MACE-MPA-0 (machine-learned potential) run on FeIr5 (Cm) finished: VRH shear modulus G = 154.0 GPa, isotropic Young's modulus in the Voigt–Reuss–Hill (VRH) scheme = 398.1 GPa, VRH Poisson's ratio = 0.293, polycrystalline longitudinal sound velocity = 5.132 km s⁻¹, shear sound speed (polycrystalline) = 2.777 km s⁻¹, elastic Debye temperature θ_D = 381.9 K
HSE06 hybrid DFT run on CrSi2Ti2 (P4/mbm) finished: cell volume per atom = 13.8 A^3/atom
HSE06 hybrid DFT run on Ba10Br2O13Sr5 (P1), widely separated impurity pair (remark: doubtful: it includes the strain energy of another functional's geometry) finished: pair interaction energy E_int (negative values indicate attraction) = 0.097 eV
HSE06 hybrid DFT run on (101)-oriented BaCo2N2 surface (I4/mcm), 10.0 Å slab (remark: doubtful: it includes the strain energy of another functional's geometry) finished: surface energy σ = 0.90 J/m²
HSE06 hybrid DFT run on At2Sn (C2/m) finished: calculated band gap = 1.56 eV
DFT (PBEsol) run on Hf2S3 (R-3), Vac(S)⁰, 30-atom supercell, S-rich conditions (remark: doubtful: it relaxed to a cell whose proportions differ from the given one's by over 8%) finished: E_form = 4.21 eV
HSE06 hybrid DFT run on S5Sc6 (C2/m) finished: electronic density of states near the Fermi level (within about 0.4 eV) = 0.410 states/eV per atom
r2SCAN meta-GGA run on (100)-oriented GaSc surface (Cmcm), 11.9 Å slab finished: electronic density of states near the Fermi level (within about 0.2 eV) = 0.910 states/eV per atom
r²SCAN+rVV10 run on Mg3Ag2Ga4Al2 (P-3m1), neutral Ga vacancy (10-fold site), 44-atom cell, from the pure elements (remark: doubtful: it includes the strain energy of another functional's geometry) finished: E_form = 0.18 eV
r2SCAN meta-GGA run on Hf6TiMnPd4 (I4mm) (remark: not the ground state; doubtful) finished: ΔE_f = -0.46 eV/atom
DFT (PBEsol) run on MgPtSc, thin (001)-oriented layer, thickness ≈ 8 Å, indices referred to the ordered cell finished: cell parameter a = 4.092 Å, unit cell dimension b = 6.602 Å, nearest-neighbor distance averaged over all atoms = 2.632 Å, thickness d from the bottommost to the topmost atom = 6.657 Å
MS-PBEl run on BaCa6 (R-3), (10-10) surface, 9.5 Å film (remark: doubtful: it includes the strain energy of another functional's geometry) finished: surface energy σ = 0.45 J/m²